Crystal, Space group, System, expt., Theory, Remark, Result
orthorhombic Y2HfO5, #62, -, -, r2SCAN, -, cell volume per atom 13.7 Å³ per atom
tetragonal VFePt2, #123, -, -, r2SCAN, -, bulk modulus B 237 GPa
rhombohedral Tl3Zn2Ta3O14, #166, -, -, DD-RSH-CAM with spin-orbit coupling, -, theoretical electronic band gap 2.35 eV
monoclinic AgInZrF8, #15, -, -, HSE06, -, theoretical electronic band gap 4.68 eV
cubic Y4C3, #220, -, -, r2SCANh, -, cell volume per atom 17.4 Å³ per atom
trigonal MnNi2CdSn, #156, -, -, r2SCAN, the magnetic order is undecided, largest atom-resolved magnetic moment 3.91 μ_B; magnetic polarization J 0.00 T; absolute DOS spin polarization at E_F 0.00 %; energy by which FM order is favored over the best competing order -1 meV per magnetic atom
orthorhombic Bi2CdGeS6, #31, (010) surface plane, -, r2SCAN+rVV10, -, ionization energy 6.32 eV
Mg2GeO4, Imma, -, "Mg2GeO4 (olivine, Pnma): density = 4.04 g/cm³", r2SCAN+rVV10, -, density ρ 4.32 g/cm³; signed distance to the hull of all other phases (positive above) 9 meV per atom; cohesive energy of the solid 5.34 eV/atom